DFT results

Calculations on Sm2CuAs3O [Pnma] with r²SCAN yield a shear modulus of 46 GPa and a Young's modulus of 118 GPa.

With HSE06, we obtain for Pb3Sb2Te2S4 [R-3m] a theoretical least direct gap of 0.61 eV.

Calculations on YMnSi2 [Cmcm] with r2SCAN+rVV10 (remark: the magnetic order is undecided) yield a magnetic moment of 0.00 μB/atom.

Calculations on Tl2Cu2GeTe4 [Fmm2] with HSE06 yield a theoretical band gap of 0.64 eV.

Calculations on ZrNi2Al5 [I4/mmm] with r²SCAN yield a magnetic moment of 0.00 μB/atom.

With HSE06, we obtain for Sn2SeS [Pmc2_1] a theoretical least direct gap of 1.20 eV and a theoretical band gap with spin-orbit coupling of 0.84 eV.

Calculations on Ba24Zr5MoO36 [P-3] with r²SCAN yield a density of 6.09 g/cm³, an energy above competing phases of 52 meV/atom and a cohesive energy of 5.84 eV/atom.

With r²SCAN, we obtain for a neutral Cu monovacancy in BaCuS3 [P2_1] a change of the net moment by a vacancy of 0.00 μB.

Calculations on Cu3As [Pm-3m] with r²SCAN yield a bulk modulus of 139 GPa.

With r²SCAN, we obtain for Sc2ZrO5 [Cmc2_1] a magnetic moment of 0.00 μB/atom.

Calculations on layered hexagonal MgMoN2 with r²SCAN yield a density of 6.38 g/cm³, an energy above competing phases of -217 meV/atom and a cohesive energy of 5.30 eV/atom.

Calculations on Ti4N [C2/m] with r²SCAN yield a shear modulus of 91 GPa and a Young's modulus of 227 GPa.